Simulation summary

(101) face of alpha-cristobalite SiO2 carrying 4.9 hydroxyls per square nanometre as single silanols, O atom (in C4H12NO3Si; bonded to H and O; donating an H bond to O) of the adsorbed product of the step O-SiMe2(NMe2)* + O3 → O-SiMe(NMe2)(CH2-OOOH)* (earlier: SiMe2(NMe2)2 binds at O-H and loses NMe2 as HNMe2), θ = 0.61 nm⁻² by r2SCAN ΔSCF on r2SCAN+rVV10 geometries (remark: its lab check passed, but had no case like this; the product may have lower forms) → initial-state part of the O 1s shift (relative to the substrate's own line) 1.64 eV
bare Si(100) in the p(2×2) buckled-dimer reconstruction, O atom (in ClMoO2; bonded to Mo, and to Si of the surface) of the adsorbed product of the step MoO2Cl2 → MoO2Cl* + Cl*, θ = 0.85 nm⁻² by r2SCAN ΔSCF on r2SCAN+rVV10 geometries (remark: not checked against measurements; the product may have lower forms) → initial-state part of the O 1s shift (relative to O bonded to Mo in gaseous MoO2Cl2) -0.73 eV
clean α-Al2O3(0001) slab, surface O atom (bonded to 2 Al, and to Mo of the adsorbate; 0.1 Å below the adsorbate-free surface's top heavy atom) beside the adsorbed product of the step MoF6 → MoF5* + F*, θ = 0.73 nm⁻² by r2SCAN ΔSCF on r2SCAN+rVV10 geometries (remark: its lab check passed, but had no case like this; the product may have lower forms) → initial-state part of the O 1s shift (relative to the substrate's own line) 2.26 eV